Calculated properties

germanium disulfide (I$\bar{4}$2d), (100) face / r2SCAN / surface energy σ 0.5 J/m^2
hexagonal strontium nickelate (P6$_{3}$/mmc), (30$\bar{3}$1) face, spin-restricted / r2SCAN+U (remark: may be polar) / surface energy σ 1.1 J/m^2
BaY$_{2}$S$_{4}$ (Pnma), (001) face / r2SCAN / surface energy σ 0.7 J/m^2
Mo$_{3}$Al$_{2}$C (P4$_{1}$32), (211) face / r2SCAN+rVV10 / surface energy σ 2.6 J/m^2
Gd$_{2}$ZrO$_{5}$ (Cmcm), (100) face / r2SCAN / surface energy σ 0.9 J/m^2
spinel zinc thioaluminate, (111) face / r2SCAN / surface energy σ 0.7 J/m^2
Y$_{2}$Nb$_{2}$C$_{3}$ (C2/m), (101) face / r2SCAN / surface energy σ 1.7 J/m^2
Ba$_{2}$ZrSnO$_{6}$ (Fm$\bar{3}$m), (100) face / r2SCAN / surface energy σ 1.2 J/m^2